First-principles data

According to PET-OMAD-S (machine-learned potential), Mg4NSbCl2 (I-4m2, #119) has an E_f of -0.9 eV per atom.

According to AM05, TlGaSeTe (C2, #5) (remark: doubtful: it includes the strain energy of another functional's geometry) has an E_f of -0.3 eV per atom.

According to PBE, Pb2TiSnO6 (Amm2, #38) has an E_f of -1.8 eV per atom.

At the PBEsol level, BaMnPBi (I4/mmm) shows an E_f of -0.6 eV per atom.

At the PBE level, MgZn6O7 (C2/m) (remark: doubtful: it includes the strain energy of another functional's geometry) shows an E_f of -1.5 eV per atom.

According to PET-MAD-S 1.6+D3(BJ) (machine-learned potential), MgZnSe2 (P3m1, #156) (P3m1 order with 25% unlike pairs) has an E_f of -1.1 eV per atom.

At the PBE level, Ag2Ni3Sn2 (Cm) (remark: doubtful: it includes the strain energy of another functional's geometry) shows an E_f of 0.1 eV per atom.

According to MACE-MPA-0 (machine-learned potential), Ag2Hf2O5 (P4/mmm, #123) has an E_f of -2.3 eV per atom.

According to r2SCAN, HfTi3Si4 (Pm, #6) (Pm order with 30% unlike pairs) has an E_f of -0.8 eV per atom.

According to PBEsol, In3PSb2 (I-4m2, #119) has an E_f of -0.1 eV per atom.

According to PBEsol, WSiO4 (Pnna, #52) has an E_f of -2.0 eV per atom.

According to LDA, TiTa2NbO8 (Cmmm, #65) (remark: doubtful: it includes the strain energy of another functional's geometry) has an E_f of -3.2 eV per atom.

At the PBE+D3 level, BAlPSb (Pmm2, #25) shows an E_f of 0.1 eV per atom.

At the MACE-MPA-0 (machine-learned potential) level, Fe2CoPt (Pmm2, #25) (remark: doubtful: it relaxed to a cell whose proportions differ from the given one's by over 8%) shows an E_f of -0.1 eV per atom.

At the PBE level, Nb2ZrN3 (P2/m, #10) (remark: doubtful: it includes the strain energy of another functional's geometry) shows an E_f of -1.3 eV per atom.

At the optB86b-vdW level, Pt2NiCu9 (P4/mmm, #123) (remark: doubtful: it includes the strain energy of another functional's geometry) shows an E_f of -0.1 eV per atom.

At the PBEsol level, Ba2PbZrO6 (P4/mmm) shows an E_f of -2.6 eV per atom.

At the PBEsol level, Li3Al2As2 (C2/m, #12) shows an E_f of -0.3 eV per atom.

According to PBE, KBiHf2Se6 (P4/mmm, #123) has an E_f of -0.8 eV per atom.

At the PBEsol level, ErZrC4 (Pmmm, #47) shows an E_f of 0.1 eV per atom.

At the PBEsol level, FeRu (P4/mmm, #123) (remark: doubtful) shows an E_f of 0.1 eV per atom.

According to r2SCAN, NiZnInSb (P3m1, #156) (remark: doubtful: it includes the strain energy of another functional's geometry) has an E_f of -0.2 eV per atom.

At the rSCAN level, ScInGa2O6 (P-3m1, #164) (remark: doubtful: it includes the strain energy of another functional's geometry) shows an E_f of -2.5 eV per atom.

According to revTPSS, Lu2Si3O9 (P63/mcm, #193) (remark: doubtful: it includes the strain energy of another functional's geometry) has an E_f of -3.1 eV per atom.

At the LDA level, MoVS3Te (P3m1) (remark: doubtful: it includes the strain energy of another functional's geometry) shows an E_f of -0.8 eV per atom.

At the PBEsol level, GaP (P63/mmc) shows an E_f of 0.0 eV per atom. As measured, GaP (cubic, F-43m) has a formation enthalpy of -102 kJ/mol.

According to PET-OMat-S (machine-learned potential), Co3Ag (P-6m2, #187) has an E_f of 0.2 eV per atom.

At the r²SCAN+D3(BJ)-ATM level, Al7P6As (Cm, #8) shows an E_f of -0.7 eV per atom.

At the PBE level, Mg4Zn4S5Se3 (R3m, #160) (remark: doubtful: it includes the strain energy of another functional's geometry) shows an E_f of -1.0 eV per atom.

According to rev-vdW-DF2, Sn2GeSi (R3m, #160) has an E_f of 0.1 eV per atom.

At the PET-OMat-S (machine-learned potential) level, CaMnPb (P4/nmm, #129) (remark: not the ground state) shows an E_f of -0.1 eV per atom.

According to PBE, PtCuAl (Imm2, #44) has an E_f of -0.6 eV per atom.